First-principles data

amorphous LaAlO3 network, reaction La-O + H2 → La-H + H-O of one molecule with one La-O bond, at one 2.79 Å bond picked for a low transition state, with the attacked La bonded to 6 O, and the leaving O to 4 La at angles of 87°, 127° and 130° to the bond, before the molecule comes by r²SCAN+rVV10 (remark: a learned potential made the glass) -> atoms-in-molecules (AIM) charge on the La undergoing attack 2.12 e, Bader effective charge of the departing O atom -1.36 e